When PdAuMn (space group I4mm) is calculated with DFT-PBEsol (remark: not the ground state), the ρ_calc is 13.07 g cm⁻³, the mean distance to the closest neighbouring atom is 2.663 Å, the a-axis length is 3.225 Å and the Pd-site bond length averaged over the 10 nearest neighbours is 2.753 Å. When Pd2TiMg (space group Cmmm) is calculated with DFT-r2SCAN, the ρ_calc is 7.469 g cm⁻³, the mean distance to the closest neighbouring atom is 2.711 Å, the a-axis length is 6.602 Å, the length of lattice vector b is 12.91 Å, the c is 2.975 Å and the Ti-site bond length averaged over the 14 nearest neighbours is 2.905 Å. We ran DFT-HSE06 on KRbH2I4 (space group I4) and found that its ρ_calc is 3.479 g cm⁻³, its mean distance to the closest neighbouring atom is 2.378 Å, its a-axis length is 8.150 Å and its c is 27.34 Å. When Hf2Rh3 (space group I4/mmm) is calculated with DFT-PBEsol, the ρ_calc is 13.64 g cm⁻³, the mean distance to the closest neighbouring atom is 2.677 Å, the a-axis length is 3.278 Å, the c is 15.08 Å and the Hf-site bond length averaged over the 12 nearest neighbours is 2.895 Å. When Ni6ZnCd (space group P-6m2) is calculated with DFT-r2SCAN, the ρ_calc is 9.239 g cm⁻³, the mean distance to the closest neighbouring atom is 2.492 Å, the a-axis length is 5.157 Å, the c is 4.136 Å and the Cd-site bond length averaged over the 12 nearest neighbours is 2.591 Å. We ran DFT-r2SCAN on Al8Ni2PtIrCo4 (space group Fmm2) and found that its ρ_calc is 8.104 g cm⁻³, its mean distance to the closest neighbouring atom is 2.464 Å, its a-axis length is 5.840 Å, its length of lattice vector b is 8.200 Å, its c is 16.37 Å and its Co-site bond distance averaged over the first neighbor shell is 2.600 Å. We ran DFT-PBEsol on B2 ScAg (space group Pm-3m) and found that its ρ_calc is 6.566 g cm⁻³, its mean distance to the closest neighbouring atom is 2.928 Å, its a-axis length is 3.381 Å and its Sc-site bond length averaged over the 8 nearest neighbours is 2.928 Å. When it is measured, a = 3.412 Å (CsCl type, 298 K). When InSc6AlN8 (space group C2/m) is calculated with DFT-r2SCAN, the ρ_calc is 4.822 g cm⁻³, the mean distance to the closest neighbouring atom is 2.181 Å, the a-axis length is 10.01 Å, the length of lattice vector b is 4.496 Å, the c is 8.961 Å and the angle between the a and c axes of the conventional cell is 116.6 degrees. We ran DFT-PBEsol on TiNa2F6 (space group P-31m) and found that its ρ_calc is 2.956 g cm⁻³, its mean distance to the closest neighbouring atom is 1.975 Å, its a-axis length is 5.401 Å, its c is 4.622 Å and its Na-site bond length averaged over the 6 nearest neighbours is 2.301 Å. In the lab, TiNa2F6 (hexagonal, P-3m1) shows a density of 2.78 g/cm³. We ran DFT-r2SCAN on CdPb3S4 (space group I4/mmm) and found that its ρ_calc is 7.114 g cm⁻³, its mean distance to the closest neighbouring atom is 2.839 Å, its a-axis length is 5.883 Å and its c is 23.26 Å. We ran DFT-PBEsol on NiRh2 (space group P-3m1) and found that its ρ_calc is 11.61 g cm⁻³, its mean distance to the closest neighbouring atom is 2.553 Å, its a-axis length is 2.634 Å, its c is 6.295 Å and its Ni-site bond length averaged over the 12 nearest neighbours is 2.593 Å. When SiBr4 (space group I-43m) is calculated with HSE06+D3, the ρ_calc is 2.659 g cm⁻³, the mean distance to the closest neighbouring atom is 2.189 Å, the minimum first-shell coordination distance d_min of Si is 2.189 Å and the maximum first-shell bond length around silicon is 2.189 Å. Measurements on SiBr4 (cubic, Pa-3) find a density of 3.292 g/cm³ (194 K). We ran DFT-PBEsol on CdZn3S4 (space group I-42m) and found that its ρ_calc is 4.423 g cm⁻³, its mean distance to the closest neighbouring atom is 2.346 Å, its a-axis length is 5.480 Å, its c is 10.92 Å and its S-site bond length averaged over the 4 nearest neighbours is 2.373 Å. When Cu4LiCo7 (space group Pmm2) is calculated with DFT-PBEsol, the ρ_calc is 8.646 g cm⁻³, the mean distance to the closest neighbouring atom is 2.416 Å, the a-axis length is 2.462 Å, the length of lattice vector b is 7.460 Å, the c is 7.043 Å and the Co-site bond length averaged over the 12 nearest neighbours is 2.468 Å. We ran DFT-r2SCAN on In3Ag4 (space group I4mm) and found that its ρ_calc is 9.038 g cm⁻³, its mean distance to the closest neighbouring atom is 2.939 Å, its a-axis length is 3.187 Å, its c is 28.07 Å and its In-site bond length averaged over the 12 nearest neighbours is 3.162 Å. We ran DFT-PBEsol on Ga2CuIr2FeTi2 (space group I-4) and found that its ρ_calc is 11.44 g cm⁻³, its mean distance to the closest neighbouring atom is 2.538 Å, its a-axis length is 5.860 Å and its c is 12.49 Å. When Ga2Sc3In2As7 (space group I4mm) is calculated with DFT-r2SCAN, the ρ_calc is 5.775 g cm⁻³, the mean distance to the closest neighbouring atom is 2.714 Å, the a-axis length is 3.874 Å, the c is 39.41 Å and the As-site bond length averaged over the 6 nearest neighbours is 2.766 Å. We ran DFT-r2SCAN on ScLiK2Br6 (space group P4/mbm) and found that its ρ_calc is 3.337 g cm⁻³, its mean distance to the closest neighbouring atom is 2.765 Å, its a-axis length is 7.360 Å and its c is 11.20 Å. We ran DFT-HSE06 on TiSiO4 (space group P21) and found that its ρ_calc is 2.137 g cm⁻³, its mean distance to the closest neighbouring atom is 1.688 Å, its a-axis length is 5.309 Å, its length of lattice vector b is 5.409 Å, its c is 15.15 Å and its angle between the a and c axes of the conventional cell is 89.94 degrees. When AlAgZr (space group Imma) is calculated with DFT-PBEsol, the ρ_calc is 7.038 g cm⁻³, the mean distance to the closest neighbouring atom is 2.790 Å, the a-axis length is 5.331 Å, the length of lattice vector b is 5.371 Å, the c is 7.450 Å and the Ag-site bond length averaged over the 6 nearest neighbours is 2.659 Å. We ran DFT-HSE06 on cubic perovskite NiTlF3 ((110) plane strained biaxially by -1%) and found that its ρ_calc is 7.701 g cm⁻³, its mean distance to the closest neighbouring atom is 2.215 Å, its minimum first-shell coordination distance d_min of Ni is 2.038 Å, its maximum first-shell bond length around nickel is 2.058 Å and its strain perpendicular to the (110) plane is 0.869 %. When BiSnAg (space group P42/mmc) is calculated with DFT-r2SCAN, the ρ_calc is 8.788 g cm⁻³ and the mean distance to the closest neighbouring atom is 2.990 Å. When Ga4PAsSb2 (space group I-42m) is calculated with DFT-r2SCAN, the ρ_calc is 5.223 g cm⁻³, the mean distance to the closest neighbouring atom is 2.495 Å, the a-axis length is 5.850 Å, the c is 23.35 Å and the Ga-site bond length averaged over the 4 nearest neighbours is 2.534 Å. We ran DFT-r2SCAN on stannite Cu2CdSnSe4 (space group I-42m) and found that its ρ_calc is 5.691 g cm⁻³, its mean distance to the closest neighbouring atom is 2.473 Å, its a-axis length is 5.856 Å, its c is 11.47 Å and its Sn-site bond length averaged over the 4 nearest neighbours is 2.584 Å. In the lab, it shows a density of 5.75 g/cm³ (tetragonal, experimental density) and a = 5.832 Å (tetragonal). We ran DFT-r2SCAN on Sc6SnGeO4 (space group C2/m) and found that its ρ_calc is 5.107 g cm⁻³, its mean distance to the closest neighbouring atom is 2.341 Å, its a-axis length is 19.89 Å, its length of lattice vector b is 3.214 Å, its c is 5.555 Å and its angle between the a and c axes of the conventional cell is 106.0 degrees. When Pt2W2S6TeSe (space group Cm) is calculated with DFT-PBEsol, the ρ_calc is 8.207 g cm⁻³, the mean distance to the closest neighbouring atom is 2.408 Å, the a-axis length is 11.12 Å, the length of lattice vector b is 6.940 Å, the c is 8.148 Å and the angle between the a and c axes of the conventional cell is 131.9 degrees. We ran DFT-r2SCAN on SnMg2Rh2 (space group P-3m1) and found that its ρ_calc is 6.750 g cm⁻³, its mean distance to the closest neighbouring atom is 2.658 Å, its a-axis length is 4.450 Å, its c is 5.352 Å and its Mg-site bond length averaged over the 11 nearest neighbours is 2.946 Å. When cubic Rh2CuO4 is calculated with DFT-r2SCAN, the ρ_calc is 7.164 g cm⁻³, the mean distance to the closest neighbouring atom is 2.016 Å, the a-axis length is 8.518 Å and the O-site bond length averaged over the 4 nearest neighbours is 2.032 Å. When Ga2In2NSb3 (space group P4mm) is calculated with DFT-PBEsol, the ρ_calc is 6.677 g cm⁻³, the mean distance to the closest neighbouring atom is 2.529 Å, the a-axis length is 3.876 Å, the c is 12.39 Å and the N-site bond length averaged over the 6 nearest neighbours is 2.484 Å. When CSe2 (space group P63/mmc) (at 4 GPa) is calculated with r²SCAN+rVV10, the ρ_calc is 6.157 g cm⁻³, the mean distance to the closest neighbouring atom is 2.284 Å and the minimum C–neighbor distance d_min is 2.284 Å. We ran DFT-r2SCAN on Pb6SSe3Te2 (space group P3m1) and found that its ρ_calc is 7.971 g cm⁻³, its mean distance to the closest neighbouring atom is 3.095 Å, its a-axis length is 4.428 Å, its c is 21.68 Å and its Pb-site bond distance averaged over the first neighbor shell is 3.109 Å. We ran DFT-r2SCAN on Cu2Nb5 (space group I4/mmm) and found that its ρ_calc is 8.583 g cm⁻³, its mean distance to the closest neighbouring atom is 2.724 Å, its a-axis length is 3.286 Å, its c is 21.20 Å and its Cu-site bond length averaged over the 14 nearest neighbours is 2.878 Å.